DFT results

* La2Cu2Pb [Cmmm, orthorhombic]: DFT-r2SCAN shear elastic modulus 22 GPa, modulus of elasticity 58 GPa
* Ga7RhTi8O28 [P1, triclinic]: DFT-r2SCAN shear elastic modulus 27 GPa, modulus of elasticity 74 GPa
* K2PtC2 [P-3m1, trigonal]: DFT-r2SCAN shear elastic modulus 20 GPa, modulus of elasticity 51 GPa
* Eu3FeO6 [Cmc21]: r²SCAN+U shear elastic modulus 57 GPa, modulus of elasticity 149 GPa
* Ba13Au14Bi14 [P-3]: DFT-r2SCAN shear elastic modulus 21 GPa, modulus of elasticity 54 GPa
* Zr2Ni2Cu5 [C2/m, monoclinic]: DFT-r2SCAN shear elastic modulus 67 GPa, modulus of elasticity 176 GPa
* CaThSi2 [C2/c, monoclinic]: DFT-r2SCAN shear elastic modulus 47 GPa, modulus of elasticity 118 GPa
* RbNaIn2Te4 [P4/mcc, tetragonal]: r²SCAN+rVV10 shear elastic modulus 13 GPa, modulus of elasticity 32 GPa
* RbNb4O10 [C2/m, monoclinic]: DFT-r2SCAN shear elastic modulus 20 GPa, modulus of elasticity 49 GPa
* BaGa4O7 [C2/c, monoclinic]: DFT-r2SCAN shear elastic modulus 37 GPa, modulus of elasticity 99 GPa
* lead pyrotantalate [C2, monoclinic]: DFT-r2SCAN shear elastic modulus 50 GPa, modulus of elasticity 129 GPa
* Ti8GaC4 [I4/m]: DFT-r2SCAN shear elastic modulus 72 GPa, modulus of elasticity 186 GPa